When interstitial O in BN [F-43m] (charge -2, no free-carrier scattering, 1e20 defects/cm³) is calculated with r2SCAN + T-matrix and Boltzmann transport (remark: this method missed its lab check on dopants that give free carriers; the defect's scattering is probably a little low), the mean phonon relaxation rate due to defect scattering at 3 THz is 1.1 ns⁻¹, the mean phonon relaxation rate due to defect scattering at 4 THz is 3.6 ns⁻¹, the mean phonon relaxation rate due to defect scattering at 6 THz is 21 ns⁻¹, the mean phonon relaxation rate due to defect scattering at 8 THz is 100 ns⁻¹, the mean phonon relaxation rate due to defect scattering at 12 THz is 250 ns⁻¹ and the mean phonon relaxation rate due to defect scattering at 16 THz is 250 ns⁻¹.